transition-state theory on r2SCAN+rVV10 run on Ru(0001) (clean surface), reaction Ru(tmm)(CO)3 → Ru(tmm)(CO)2* + CO* (Ru(tmm)(CO)3 = tricarbonyl(trimethylenemethane)ruthenium) at a full inhibitor layer of (3-aminopropyl)triethoxysilane (bound by APTES → SiC9H22NO3* + ½ H2; 1.3 per nm²), less one molecule per cell,, 1.57 nm² periodic slab, gas held at 10 Pa (remark: not checked against measurements; from a constrained structure, not a true saddle; with estimated vibrations) finished: log10(k_rev/s⁻¹) at 250 °C = 11.4, base-10 logarithm of the reactive sticking coefficient, 250 °C = 0.0
transition-state theory on ωB97M-V//r2SCAN+rVV10 run on amorphous HfO2 surface with an OH density of 6.7 nm⁻², reaction O-H* + Si(nPr)Cl3 → O-Si(nPr)Cl2* + HCl (Si(nPr)Cl3 = trichloro(propyl)silane), 1.19 nm² periodic slab, gas held at 10 Pa (remark: r2SCAN+rVV10 missed its lab check on sticking probabilities; a higher saddle may lie on the way; one patch of a glass that a learned potential made; other bonds change too; the saddle may be that of another motion) finished: log10(k_rev/s⁻¹) at 250 °C = 5.5, base-10 logarithm of the reactive sticking coefficient, 250 °C = -0.7
transition-state theory on rev-vdW-DF2//r2SCAN+rVV10 run on W(110) (clean surface), reaction HfCl4 → HfCl3* + Cl* at a full inhibitor layer of FC6H4NH2 (bound by FC6H4NH2 → C6H5NF* + ½ H2; 2.7 per nm²), less one molecule per cell,, 1.48 nm² periodic slab, gas held at 10 Pa (remark: not checked against measurements; from a constrained structure, not a true saddle; with estimated vibrations) finished: log10(k_rev/s⁻¹) at 250 °C = 12.6, base-10 logarithm of the reactive sticking coefficient, 250 °C = 0.0
transition-state theory on rev-vdW-DF2//r2SCAN+rVV10 run on TiN(100) (clean surface), reaction TiBr4 → TiBr3* + Br* at a full inhibitor layer of butanethiol (bound by BuSH → C4H9S* + ½ H2; 5.6 per nm²), less one molecule per cell,, 1.78 nm² periodic slab, gas held at 10 Pa (remark: not checked against measurements; an unconfirmed saddle; other bonds change too; the inhibitors move aside, over an unknown barrier; the reference layer relaxed to a lower form; with estimated vibrations) finished: log10(k_rev/s⁻¹) at 400 °C = 4.4
transition-state theory on r2SCAN+rVV10 run on Cu(111) (clean surface), reaction AlHMe2 → AlMe2* + H* (AlHMe2 = hydridodimethylaluminium) at a full inhibitor layer of aniline (bound by aniline → C6H6N* + ½ H2; 5.4 per nm²), 1.48 nm² periodic slab, gas held at 10 Pa (remark: not checked against measurements; a lower path may exist; an inhibitor lifts off the surface, over an unknown barrier; from a constrained structure, not a true saddle; includes a rearrangement of the surface; other bonds change too; the inhibitors move aside, over an unknown barrier; the top may be a constrained point on the way into the layer; with estimated vibrations) finished: log10(k_rev/s⁻¹) at 250 °C = 5.5
transition-state theory on optB88-vdW//r2SCAN+rVV10 run on Mo(110) (clean surface), reaction CoCp(CO)2 → C7H4CoO2* + H* (by C-H scission; CoCp(CO)2 = dicarbonyl(cyclopentadienyl)cobalt), 1.12 nm² periodic slab, gas held at 10 Pa (remark: r2SCAN+rVV10 missed its lab check on sticking probabilities; with estimated vibrations) finished: log10(k_rev/s⁻¹) at 250 °C = 5.9, base-10 logarithm of the reactive sticking coefficient, 250 °C = 0.0